DFT (r2SCAN) gives LaMo₂B₆ [Immm] a mean Bader charge (La) of 1.50 e, a mean Bader charge (Mo) of 0.91 e and a mean Bader charge (B) of -0.55 e.
DFT (r2SCAN) predicts that La₄RhIrAu₂ [P2/m] has a volume of 27.8 Å³/atom.
DFT (r2SCAN) predicts that Li2GeAs2 [P21/c] has a band centre from the valence band top (filled shells, As 4p) of -2.24 eV.
DFT (r2SCAN) gives Hf3AlO [Cmcm] an elastic constant (C44) of 81.8 GPa, an elastic constant (C55) of 115 GPa and an elastic constant (C66) of 143 GPa.
DFT (r2SCAN) predicts that the 237Np Mössbauer spectrum of BaCe2NpN5 [Immm] has an isomer shift against NpAl2 (Np) of -54 mm/s.
r2SCAN shifted to the HSE06 gap + SOC gives SrYbI₄ [P2/m] a refractive index at 589 nm (perpendicular to the bc plane) of 1.88, a refractive index at 589 nm (along c) of 1.99 and a refractive index at 589 nm (along b) of 1.99.
DFT (r2SCAN) gives La₂Rh₃Al₅ [Ibam] a bulk modulus of 108 GPa.
r2SCAN+rVV10 gives ThCl4 [I41/a] an electrons per atom (filled shells, Th 6d) of 2.0, an electrons per atom (filled shells, Th 5f) of 0.6, a band centre from the valence band top (filled shells, Th 5f) of -1.51 eV, an electrons per atom (filled shells, Cl 3p) of 5.3 and a band centre from the valence band top (filled shells, Cl 3p) of -1.70 eV.